{"compound": "Ti3CoNi2", "space_group": "No. 123", "method": "r2SCAN with spin–orbit coupling", "orbital moments (spins along c, Ni) [μB]": 0.009}
{"compound": "V2CrRh", "space_group": "P4/mmm", "method": "r2SCAN with spin–orbit coupling", "orbital moments (spins along c, Cr) [μB]": -0.003}
{"compound": "VSb2F8", "space_group": "No. 15", "method": "r2SCAN with spin–orbit coupling", "orbital moments (spins along [0.82 0 1], V) [μB]": -0.027}
{"compound": "β-TiFeH", "space_group": "No. 51", "method": "r2SCAN with spin–orbit coupling", "orbital moments (spins along b, Ti) [μB]": -0.018, "orbital moments (spins along b, Fe) [μB]": 0.034, "orbital moments (spins along a, Ti) [μB]": -0.017, "orbital moments (spins along a, Fe) [μB]": 0.037}